DFT results

Pt1 Ta2 Ti1 (space group P42/mmc) by DFT-r2SCAN -> real dielectric function ε_1(633 nm) -6.4, imaginary part of the relative permittivity at 633 nm 37
Pd8 Sc1 (space group I4/mmm) by DFT-r2SCAN -> real dielectric function ε_1(633 nm) -7.8, imaginary part of the relative permittivity at 633 nm 17
SrCu2Zn5 (space group Immm) by DFT-r2SCAN -> real dielectric function ε_1(633 nm) -21, imaginary part of the relative permittivity at 633 nm 12
Au1 Mg8 Pd2 (space group C2/m) by DFT-r2SCAN -> real dielectric function ε_1(633 nm) -19, imaginary part of the relative permittivity at 633 nm 14
D019 Mg0.25Cd0.75 by DFT-r2SCAN -> real dielectric function ε_1(633 nm) -36, imaginary part of the relative permittivity at 633 nm 21
Ce1 La4 N5 (space group I4) by DFT-r2SCAN -> real dielectric function ε_1(633 nm) 6.8, imaginary part of the relative permittivity at 633 nm 3.2
Ca1 La2 Pd2 (space group P4/mbm) by DFT-r2SCAN -> real dielectric function ε_1(633 nm) -2.4, imaginary part of the relative permittivity at 633 nm 15
Mn2 Nb1 V1 (space group Pmma) by DFT-r2SCAN -> real dielectric function ε_1(633 nm) 5.2, imaginary part of the relative permittivity at 633 nm 20
Mn1 P2 Sr1 Tc1 (space group I-4m2) by DFT-r2SCAN -> real dielectric function ε_1(633 nm) 3.9, imaginary part of the relative permittivity at 633 nm 15
Al3 Ba1 Zn1 (space group I4mm) by DFT-r2SCAN -> real dielectric function ε_1(633 nm) 2.3, imaginary part of the relative permittivity at 633 nm 27
Cu1 Pd1 Ta1 (space group P-6m2) by DFT-r2SCAN -> real dielectric function ε_1(633 nm) 7.1, imaginary part of the relative permittivity at 633 nm 24
Ca4Ni2Zn3 (space group C2/m) by DFT-r2SCAN -> real dielectric function ε_1(633 nm) -6.8, imaginary part of the relative permittivity at 633 nm 10
La5 Pd6 (space group Cmmm) by DFT-r2SCAN -> real dielectric function ε_1(633 nm) 1.0, imaginary part of the relative permittivity at 633 nm 16
Nb4CN (space group C2/m) by DFT-r2SCAN -> real dielectric function ε_1(633 nm) 4.1, imaginary part of the relative permittivity at 633 nm 22
Se3 Si1 Y4 (space group Pm-3m) by DFT-r2SCAN -> real dielectric function ε_1(633 nm) 1.7, imaginary part of the relative permittivity at 633 nm 6.0
Bi1 Cu3 Ni4 O12 (space group Im-3) by r²SCAN+U -> real dielectric function ε_1(633 nm) 2.7, imaginary part of the relative permittivity at 633 nm 7.5
Ca3 Cu2 Mg7 (space group R-3m) by DFT-r2SCAN -> real dielectric function ε_1(633 nm) -14, imaginary part of the relative permittivity at 633 nm 6.1
Ca3Au4Ge2 (space group C2/m) by DFT-r2SCAN -> real dielectric function ε_1(633 nm) -3.4, imaginary part of the relative permittivity at 633 nm 16
Ag9 Zr1 (space group C2/m) by DFT-r2SCAN -> real dielectric function ε_1(633 nm) -7.6, imaginary part of the relative permittivity at 633 nm 24
LaIr2Si (space group Cmcm) by DFT-r2SCAN -> real dielectric function ε_1(633 nm) 6.2, imaginary part of the relative permittivity at 633 nm 20
AgSnGe2Se4 (space group Fmm2) by DFT-r2SCAN -> real dielectric function ε_1(633 nm) 12, imaginary part of the relative permittivity at 633 nm 24
Ag1 Se6 Ti3 (space group R-3) by DFT-r2SCAN -> real dielectric function ε_1(633 nm) 4.1, imaginary part of the relative permittivity at 633 nm 8.6
Sc4ZrIn5 (space group P4/mmm) by DFT-r2SCAN -> real dielectric function ε_1(633 nm) 4.5, imaginary part of the relative permittivity at 633 nm 18
Ni2P (space group Pnma) by DFT-r2SCAN -> real dielectric function ε_1(633 nm) -0.57, imaginary part of the relative permittivity at 633 nm 17